Simulation summary

ωB97M-V//r2SCAN+rVV10 predicts that the etch step *Zr + *OH + HF(g) + HF(g) → *Zr-F + HF(g) + H2O(g) (HF turning OH into H2O, with a second HF as the proton's relay) on ZrO₂(1̄11) in the monoclinic phase, hydroxylated with 4.5 bridge-site OH per nm² (1.33 nm² cell) (remark: not checked against measurements) has a coadsorption energy of the two molecules before reaction (negative = bound) of -1.81 eV, a net reaction energy including product desorption, relative to the separated reactants of -0.47 eV, a ΔE_rxn (separated reactants → adsorbed products, before desorption) of -2.38 eV and an energy change on desorption of both gaseous products of 1.91 eV.
rev-vdW-DF2//r2SCAN+rVV10 gives the etch step (*N)SiF3 + HF(g) + NH3(g) → *NH + NH3(g) + SiF4(g) (HF breaking the last Si-N back bond, with NH3 as the proton's relay; once the site has reacted with 2 HF) on β-Si₃N₄(0001) with OH and NH coverages of 6.0 and 6.0 nm⁻² (1.50 nm² cell) (remark: not checked against measurements; a lower adsorbed state, with the proton already passed, may exist; a proton is already shared or passed in the adsorbed state; the surface is metastable, as it has a lower form) a coadsorption energy E_coads of both reactant molecules (negative = bound) of -1.56 eV.
HSE06-D3(BJ)//r2SCAN+rVV10 predicts that the reaction O-Zr(C5H5)(NMe2)2* + H2O + H2O → O-Zr(C5H5)(NMe2)(OH)* + HNMe2 + H2O (co-reactant's ligand exchange; following O-H* + ZrCp(NMe2)3 → O-Zr(C5H5)(NMe2)2* + HNMe2; the grafted Zr is bonded to one O of the surface) on SiO₂(101) surface (α-cristobalite) bearing 4.9 OH/nm² as single silanols (1.63 nm² cell) (remark: not checked against measurements) has a coadsorption energy of the two molecules prior to reaction (negative when bound) of -1.34 eV, an overall reaction energy, from separated reactants to separated products of -0.47 eV, a ΔE_rxn from the separated reactants to the separated products, at the most favourable site found of -0.54 eV, a ΔE_rxn from the separated reactants to the adsorbed products, prior to desorption of -1.36 eV and an overall ΔE for desorbing the two volatile by-products of 0.88 eV.
HSE06-D3(BJ)//r2SCAN+rVV10 gives the etch step (*Si)GeH(OH)2 + HF(g) + H2O(g) → *SiH + GeHF(OH)2(g) + H2O(g) (HF breaking the last Ge-Si back bond, with H2O as the proton's relay) on Si(111) surface with each topmost Si atom bonded to one H atom (1.15 nm² cell) (remark: not checked against measurements) a coadsorption energy E_coads of both reactant molecules (negative = bound) of -1.09 eV, an energy of the separated products relative to the separated reactants of -0.02 eV, a ΔE (separated reactants → adsorbed products) of -0.75 eV and a ΔE for desorbing both volatile reaction products of 0.73 eV.
ωB97M-V//r2SCAN+rVV10 predicts that the etch step (*Ge)2(*SiH)GeH + HF(g) + H2O(g) → (*Ge)2(*SiH)GeF + H2(g) + H2O(g) (HF replacing H, with H2O as the proton's relay) on 2×1-reconstructed Si₀.₅Ge₀.₅(100) surface, one H per dimer atom (1.22 nm² cell) (remark: not checked against measurements; one random arrangement of the alloy) has a coadsorption energy of the two molecules before reaction (negative = bound) of -0.74 eV, a net reaction energy including product desorption, relative to the separated reactants of -0.27 eV, a ΔE_rxn (separated reactants → adsorbed products, before desorption) of -0.81 eV and an energy change on desorption of both gaseous products of 0.54 eV.
HSE06-D3(BJ)//r2SCAN+rVV10 predicts that the etch step *GaF2 + *N + HF(g) + H2O(g) → *GaF2-F + *N-H + H2O(g) (HF splitting its H-F bond over GaF2 and N, with H2O as the proton's relay) on GaN(0001), with three F for every four top Ga atoms (1.05 nm² cell) (remark: not checked against measurements; the polar slab has an unscreened field) has a coadsorption energy of the two molecules before reaction (negative = bound) of -3.13 eV.
r2SCAN+rVV10 predicts that the etch step *TiCl2 + *O + HF(g) + HF(g) → *TiCl2-F + *O-H + HF(g) (HF splitting its H-F bond over TiCl2 and O, with a second HF as the proton's relay) on chlorinated rutile TiO2(110), with 2.6 terminal Cl and 2.6 bridging Cl per nm² (at a site where one Ti atom starts bonded to O at 1.83, O at 1.84, O at 1.96, O at 2.01, Cl at 2.47, Cl at 2.50 Å, 1.15 nm² cell) (remark: not checked against measurements; includes the strain of a crowded layer; sensitive to the slab's thickness) has a coadsorption energy of the two molecules before reaction (negative = bound) of -1.98 eV.
RPBE//r2SCAN+rVV10 predicts that the etch step (*Ge)3GeH + HF(g) + H2O(g) → (*Ge)2GeHF + *GeH + H2O(g) (HF breaking the Ge-Ge back bond, with H2O as the proton's relay) on Ge(111), with one H on each top Ge atom (1.25 nm² cell) (remark: not checked against measurements) has a coadsorption energy E_coads of both reactant molecules (negative = bound) of -0.19 eV, an energy of the separated products relative to the separated reactants of 0.92 eV, a ΔE (separated reactants → adsorbed products) of 0.88 eV and a desorption energy of the gas-phase product of 0.04 eV.
HSE06-D3(BJ)//r2SCAN+rVV10 predicts that the etch step *HfCl2 + *O + HF(g) + H2O(g) → *HfCl2-F + *O-H + H2O(g) (HF splitting its H-F bond over HfCl2 and O, with H2O as the proton's relay) on chlorinated monoclinic HfO₂(1̄11) (2.3 terminal + 6.9 bridging Cl nm⁻²) (at a site where one Hf atom starts bonded to O at 1.98, O at 2.03, O at 2.06, O at 2.17, O at 2.31, Cl at 2.42, Cl at 2.73 Å, 1.31 nm² cell) (remark: not checked against measurements; includes the strain of a crowded layer) has a coadsorption energy of the two molecules before reaction (negative = bound) of -0.82 eV, a net reaction energy including product desorption, relative to the separated reactants of 1.11 eV, a ΔE (separated reactants → separated products, best site) of -1.02 eV and a ΔE_rxn (separated reactants → adsorbed products, before desorption) of 0.41 eV.
HSE06-D3(BJ)//r2SCAN+rVV10 with a ωB97M-V cluster correction predicts that the etch step (*C)3Si(OH) + HF(g) + HF(g) → (*C)2SiF(OH) + *CH + HF(g) (HF breaking the Si-C back bond, with a second HF as the proton's relay) on 4H-SiC(0001) slab with one OH adsorbed on each top-layer Si atom (0.98 nm² cell) (remark: not checked against measurements; on the hexagonally stacked one of this polytype's two terraces) has a coadsorption energy E_coads of both reactant molecules (negative = bound) of -0.98 eV, an energy of the separated products relative to the separated reactants of 1.56 eV, a ΔE (separated reactants → adsorbed products) of 1.18 eV and a desorption energy of the gas-phase product of 0.39 eV.
HSE06-D3(BJ)//r2SCAN+rVV10 gives the etch step *ZnF2 + *O + HF(g) + H2O(g) → *ZnF2-F + *O-H + H2O(g) (HF splitting its H-F bond over ZnF2 and O, with H2O as the proton's relay) on fluorinated wurtzite ZnO(0001), with 5.6 bridging F per nm² (1.08 nm² cell) (remark: not checked against measurements; the polar slab has an unscreened field) a coadsorption energy of the two molecules before reaction (negative = bound) of -2.03 eV and a ΔE (separated reactants → separated products, best site) of -0.83 eV.
rev-vdW-DF2//r2SCAN+rVV10 predicts that the etch step *AlF2 + *O + HF(g) + H2O(g) → *AlF2-F + *O-H + H2O(g) (HF splitting its H-F bond over AlF2 and O, with H2O as the proton's relay) on amorphous Al₂O₃ surface with 7.2 fluorine atoms per square nanometer (at a site with one Al that starts bonded to F at 1.65, F at 1.72, O at 1.79 and O at 1.82 Å, 1.11 nm² cell) (remark: not checked against measurements; one patch of a glass that a learned potential made; one site of one small amorphous model; the surface is metastable, as it has a lower form) has a coadsorption energy E_coads of both reactant molecules (negative = bound) of -2.10 eV.